Q: What does r2SCAN give for orthorhombic Cd(OH)F (P2₁2₁2₁, no. 19)?
A: The ρ is 5.37 g cm⁻³, the E_compound − E_competing phases is -37 meV atom⁻¹ and the cohesive energy is 3.48 eV/atom.

Q: What does r2SCAN give for trigonal Ti₂BC (P3̄m1, no. 164) (spin polarization neglected)?
A: The atomic volume is 10.7 Å^3/atom.